LAK run on TiSn3S8 in R-3m (remark: doubtful: it includes the strain energy of another functional's geometry) finished: formation energy from the elements = -0.72 eV/atom
LDA run on D88 Si3Zr5 finished: formation energy from the elements = -0.88 eV/atom; vs experiment: formation enthalpy = -576.1 kJ/mol (hexagonal)
PBE run on tetragonal rubidium silver bismuth chloride (Rb2AgBiCl6) in P4/mmm finished: formation energy from the elements = -1.29 eV/atom
PBEsol run on Cs2AuInBr6 in P4/mmm finished: formation energy from the elements = -1.20 eV/atom
PET-OMAD-S (machine-learned potential) run on hexagonal CuN4Sc2Si in P-6m2 finished: formation energy from the elements = -0.84 eV/atom
PBEsol run on CrB-type GeY (remark: doubtful: it includes the strain energy of another functional's geometry) finished: formation energy from the elements = -0.96 eV/atom
r2SCAN run on tetragonal Lu2O4Zn in I4/mmm (remark: doubtful: it includes the strain energy of another functional's geometry) finished: formation energy from the elements = -2.86 eV/atom
SevenNet-0 (machine-learned potential) run on tetragonal CdO5Zn4 in I-4m2 finished: formation energy from the elements = -1.37 eV/atom
LDA run on orthorhombic HfO6Zr2 in Immm (remark: doubtful: it includes the strain energy of another functional's geometry) finished: formation energy from the elements = -4.03 eV/atom
PBE run on tetragonal AlAsGaN in I-4m2 finished: formation energy from the elements = -0.33 eV/atom
PBEsol run on rhombohedral AlAsBSb in R3m finished: formation energy from the elements = 0.06 eV/atom
LDA run on rhombohedral AsGa2In3P4 in R3m finished: formation energy from the elements = -0.25 eV/atom
rSCAN run on orthorhombic NbO8TiW2 in Pmmm (remark: doubtful: it includes the strain energy of another functional's geometry) finished: formation energy from the elements = -2.49 eV/atom
PBEsol run on rhombohedral BST50 (BaSrTi2O6) in R3m finished: formation energy from the elements = -3.27 eV/atom
PBE run on monoclinic AlGaN2 in Pm finished: formation energy from the elements = -0.92 eV/atom
PBE+U run on monoclinic AuF11FeZr2 in C2/m finished: formation energy from the elements = -3.31 eV/atom
PBEsol run on anatase-type SnO2 in I41/amd finished: formation energy from the elements = -1.70 eV/atom; vs experiment: SnO2 (P42/mnm): formation enthalpy = -577.6 kJ/mol (298 K)
WC run on orthorhombic O8Si3Zr in C222 (remark: doubtful: it includes the strain energy of another functional's geometry) finished: formation energy from the elements = -2.74 eV/atom
PBE run on orthorhombic In4LaNi in Cmcm finished: formation energy from the elements = -0.40 eV/atom
PBE run on tetragonal InNaO in P4/mmm finished: formation energy from the elements = -0.91 eV/atom
PET-OMAD-S (machine-learned potential) run on hexagonal CaCdIn10 in P6/mmm finished: formation energy from the elements = 0.03 eV/atom
vdW-DF run on tetragonal Ba2O6PbZr in P4/mmm (remark: doubtful: it includes the strain energy of another functional's geometry) finished: formation energy from the elements = -2.66 eV/atom
PBEsol run on MgHgO2 in P3m1 finished: formation energy from the elements = -1.42 eV/atom
vdW-DF-cx run on monoclinic GePd2Pt2Si3 in Pm (remark: doubtful: it includes the strain energy of another functional's geometry) finished: formation energy from the elements = -0.58 eV/atom